- AsSe3Tl (#4), (001) surface plane: HSE06, as a correction to r²SCAN+rVV10 IP (HSE06) 5.75 eV, electron affinity χ of the lowest-energy surface calculated with HSE06 4.14 eV
- AgAlSiSe4 (I-4): r²SCAN+rVV10 formation energy -0.58 eV per atom
- LaZnGa3 (I4mm), (101) surface: r2SCAN meta-GGA surface energy γ 1.12 J m⁻²
- BaH6IrNa (#216): r2SCAN meta-GGA modulus of elasticity in shear 16 GPa, elastic modulus (E) 41 GPa
- AsNiO3 (#1): r2SCAN meta-GGA maximum on-site magnetic moment 1.65 Bohr magnetons, magnetization 0.00 T, ferromagnetic stabilization energy relative to the lowest competing magnetic order -15 meV per magnetic atom
- Al8Cu4Ho (#139): r²SCAN+rVV10 bulk modulus B 117 GPa
- Mn2Co3Si (P-3m1): r2SCAN meta-GGA average volume per atom 11.1 Å³ per atom
- SrCu2GeS4 (I-42m): HSE06 hybrid DFT computed energy gap 2.01 eV; vs measured: SrCu2GeS4 (trigonal): band gap = 2.8 eV
- Al4O8Si (#12): GGA-PBEsol bulk modulus B 191 GPa; vs measured: Al4O8Si (mullite, Pbam): bulk modulus = 167.5 GPa (single crystal, 298 K, derived from single-crystal elastic constants, resonant ultrasound spectroscopy)
- Zn2Sc2O5 (R3m), neutral O vacancy, O-rich: r2SCAN meta-GGA formation energy 4.71 eV
- Hf2N4Zr (#12): r2SCAN meta-GGA bulk modulus B 202 GPa
- HgSb2 (#164): r²SCAN, harmonic r2SCAN wavenumber of the lowest Γ-point optical phonon (negative when imaginary) 58 1/cm, r2SCAN wavenumber of the highest optical mode at Γ excluding the non-analytical term 152 1/cm, min. cell-doubling phonon freq. (r2SCAN, imaginary as negative) 30 1/cm, r2SCAN most negative phonon frequency (0 if no imaginary modes) 0 1/cm, maximum phonon frequency (r2SCAN) 166 1/cm, average phonon frequency ⟨ω⟩ calculated with r2SCAN 78 1/cm
- Bi2O7Te2 (#12): HSE06 hybrid DFT formation energy -1.04 eV per atom
- B2La5N6 (#12), (010) surface plane: r2SCAN meta-GGA surface energy γ 1.16 J m⁻²
- MgO (Fm-3m), interstitial Li: a hydrogen-like model (on r²SCAN's band mass) (remark: a hydrogen-like estimate) donor transition level below the conduction band minimum 0.05 eV, depth of the defect's deepest level from the nearer band edge 0.05 eV
- RbS4Tl (#125): r²SCAN+rVV10 average volume per atom 25.2 Å³ per atom